Calculated properties

With DD-PBE0 on HSE06 geometries, we obtain for Mn on Ti's site in anatase TiO2 (space group I41/amd) (charge +1, spin 2, about Cs symmetry, nucleus: Ti with 6 O at 1.91 to 1.99 Å, 3.0 Å from the atom with the most spin) (remark: not checked against measurements; a lower, rearranged state exists; a state with opposed spins is lower; the ground state is unsure) an e²qQ/h of ⁴⁷Ti of -5.35 MHz.
Calculations on a C atom (in C6H18HfN3; bonded to 3 H and N; one of 6 alike) of the adsorbed product of the step O-H* + Hf(NMe2)4 → O-Hf(NMe2)3* + HNMe2 on (0001) face of wurtzite-structure ZnO after hydroxylation, carrying 5.6 OH bridges per nm² (0.92 nm⁻² coverage) with r²SCAN ΔSCF on r²SCAN+rVV10 geometries (remark: not checked against measurements; the slab has an unscreened polarization field; the product may have lower forms) yield a carbon 1s core-electron binding-energy shift relative to C bonded to 3 H and N in gaseous Hf(NMe2)4, averaged over 8 such atoms of -1.94 eV, an initial-state component of the C 1s core-level shift (CLS) with respect to C bonded to 3 H and N in the free Hf(NMe2)4 molecule, averaged over the 8 such atoms of -1.14 eV and a screening contribution to the C 1s CLS relative to gas-phase TDMAHf (C bonded to 3 H and N, averaged over 8 such atoms) of -0.80 eV.
With HSE06 on r²SCAN geometries, we obtain for an O atom (bonded to 3 In and 1 Zn; 3.12 Å from the defect) at interstitial H (charge -1; as a hydroxyl; nearest metals In at 2.6 Å, In at 2.7 Å, In at 2.7 Å, In at 3.0 Å and In at 3.1 Å) in amorphous indium-zinc oxide (5:1 In:Zn) (remark: such values missed their lab check; a learned potential made the glass; it may ionize in a larger cell; metals trap two of the electrons, and in HSE06 such forms are almost never as stable as charge +1; includes a lasting rearrangement of the glass) a C_Q(¹⁷O) of 1.91 MHz.
Calculations on an extra Ti atom in fluorosilicate glass (SiOF) with 7% F (charge state 0, averaged over the lowest-energy site in each cell) with HSE06 on r²SCAN geometries (remark: not checked against measurements; the glass is a bond-switching model) yield a solution energy relative to an isolated Ti atom of -2.26 eV.
With r²SCAN ΔSCF on HSE06 geometries, we obtain for an O atom (bonded to 1 Si at 1.63 Å and 1 Al at 1.69 Å with an angle of 124°; 4.7 Å from the defect's centre; 0.8 Å into the amorphous SiO2 from the interface) at interstitial H (charge -1; 2.2 Å into the amorphous Al2O3 from the interface) in a stack of amorphous Al2O3/amorphous SiO2 heterostructure (remark: atoms' shifts narrowly missed their lab check; one small model of the interface; includes a wider rearrangement of the stack) an O 1s binding energy shift with respect to the same atom without the defect of -0.56 eV.
With r²SCAN molecular dynamics, we obtain for the recoil ejection of F from the surface of amorphous HfO2 bearing F, in a rearranged configuration (outward normal impulse on an outermost fluorine atom bound to 1 surface hafnium atom, recoil energy 7.929 eV, one trajectory in a 1.19 nm² simulation cell at 0 K) (remark: the fragment may still share charge with the slab where its flight was stopped; a learned potential made the glass) an atomic-sphere-projected spin magnetic moment of the fluorine at 6.23 fs into the trajectory of 0.00 μB, an atomic-sphere-projected spin magnetic moment of the fluorine at 13.47 fs into the trajectory of 0.00 μB, an atomic-sphere-projected spin magnetic moment of the fluorine at 20.51 fs into the trajectory of 0.00 μB, an atomic-sphere-projected spin magnetic moment of the fluorine at 30.24 fs into the trajectory of 0.00 μB, an atomic-sphere-projected spin magnetic moment of the fluorine at 41.34 fs into the trajectory of 0.30 μB and an atomic-sphere-projected spin magnetic moment of the fluorine at 51.42 fs into the trajectory of 0.36 μB.
With r²SCAN ΔSCF on r²SCAN+rVV10 geometries, we obtain for a C atom (in a molecule with no bond to the surface; bonded to 3 H and C; one of 4 alike) of intact adsorbed SiH3(NiPr2) on clean Rh(111) (1.01 nm⁻² coverage) (remark: not checked against measurements; at best metastable, as a reacted form is lower) a C 1s CLS (reference: C bonded to 3 H and C in SiH3(NiPr2) gas, adsorbate-free surface WF added) of -1.15 eV, an initial-state term of ΔE_B(C 1s) relative to C bonded to 3 H and C in gaseous SiH3(NiPr2) (adsorbate-free work function φ added to the surface E_B) of 0.88 eV and a final-state contribution ΔE_final to the C 1s BE shift from C bonded to 3 H and C in gaseous SiH3(NiPr2) (vacuum-referenced by adding the adsorbate-free surface's work function) of -2.03 eV.
With r²SCAN+rVV10//rev-vdW-DF2, we obtain for dissociation of adsorbed SiH3CH3 into adsorbed CH3 and SiH3 on the Si-terminated (112) surface of tetragonal MoSi2 carrying 16.9 F atoms per nm² (slab cell with a surface area of 1.24 nm²) (remark: the same calculation in rev-vdW-DF2 missed its lab check on clean surfaces' barriers; the surface itself rearranges; the layer has a lower arrangement that the search missed; the layer rearranges into a higher form than its reference, and a lower one may exist; may include a further rebuilding of the surface) an E_TS − E_IS, with the adsorbed reactant as initial state of 3.56 eV.